GGA-PBEsol run on a single Na adatom on Rh(111) finished: closest Rh separation at the energetically most favourable adsorption site = 2.95 Å, vertical adatom height in the most favourable adsorption site, referenced to the clean surface's outermost atom = 2.51 Å, Bader charge at the lowest-energy site = 0.82 e, magnitude of the adatom's Hirshfeld magnetic moment (spin only) at the lowest-energy site = 0.00 μB, relative energy of the hcp site with respect to the fcc site = -0.003 eV